Computed values

| crystal | symmetry | system | theory | result |
|---|---|---|---|---|
| Ba-Al compound BaAl | P1̄, no. 2 | - | r2SCAN meta-GGA | D(E) averaged from about 0.2 eV below to about 0.2 eV above EF 0.594 states/eV per atom; GH 13.67 GPa; Hill-averaged Young's modulus 34.49 GPa; ν_VRH 0.261; longitudinal wave velocity of the polycrystalline aggregate 3.344 km s⁻¹; shear sound speed (polycrystalline) 1.902 km s⁻¹ |
| C₈H₁₄O₄ | P1, no. 1 | under biaxial strain of -1% in the (010) plane | rVV10 | a 5.529 angstrom; length of lattice vector b 6.202 angstrom; unit-cell parameter c 6.439 angstrom; D_calc 1.388 g/cm³; mean NN distance 1.104 angstrom; minimum first-shell distance around C 1.096 angstrom |